First-principles data

- Cr3P4 (Immm): GGA-PBEsol formation enthalpy -0.41 eV/atom
- Ta$_{3}$W$_{2}$ (I4/mmm, #139): GGA-PBEsol formation enthalpy -0.09 eV/atom
- CsKPdSe$_{2}$ (Imm2, #44): MACE-MPA-0 (machine-learned potential) formation enthalpy -0.89 eV/atom
- Pt$_{2}$Ni$_{9}$Ge (I4/mmm, #139), I4/mmm-ordered, unlike-pair fraction 56%: GGA-PBEsol formation enthalpy -0.14 eV/atom
- In$_{3}$Al$_{2}$As$_{3}$Sb$_{2}$ (Imm2, #44): r²SCAN formation enthalpy -0.35 eV/atom
- Hf2ZrN2 (R3m): DFT-LDA formation enthalpy -1.84 eV/atom
- HfZr$_{3}$Zn$_{2}$Al$_{6}$ (R3m, #160): PET-OMat-S (machine-learned potential) formation enthalpy -0.50 eV/atom
- Ni$_{4}$Au$_{3}$ (I4/mmm, #139): r²SCAN (remark: doubtful) formation enthalpy 0.10 eV/atom
- Nb$_{4}$InSnC$_{2}$ (P$\bar{6}$m2, #187): HSE formation enthalpy -0.56 eV/atom
- WTa$_{3}$Se$_{8}$ (P$\bar{6}$m2, #187): mBEEF (remark: doubtful: it includes the strain energy of another functional's geometry) formation enthalpy -0.66 eV/atom
- CrPt7 (Fm-3m): OFR2 formation enthalpy -0.13 eV/atom
- Ti$_{5}$GeSi$_{2}$ (I4/mcm, #140): rMS-RPBEl (remark: doubtful: it includes the strain energy of another functional's geometry) formation enthalpy -0.72 eV/atom